DFT results

crystal	case	method	remark	lg of the substrate-to-substrate uptake rate ratio, Ru(0001) divided by HfO2, T = 150 °C	lg of the substrate-to-substrate uptake rate ratio, Ru(0001) divided by HfO2, T = 250 °C
clean Ru(0001) vs. amorphous HfO2 with 6.7 OH/nm²	initial uptake of (cyclopentadienyl)tris(dimethylamido)hafnium after the inhibitor (dimethylamino)trimethylsilane (100 Pa; a full layer wherever it stays), precursor supplied at 10 Pa	transition-state theory on optB88-vdW//r2SCAN+rVV10 (no better than guessing on published processes)	r2SCAN+rVV10 missed its lab check on sticking probabilities; first steps on ideal surfaces, not a film's selectivity; one patch of a glass that a learned potential made; this approach missed its lab check on selectivity; uptake on HfO2 is rough; uptake on Ru(0001) may be too high	9.3	7.6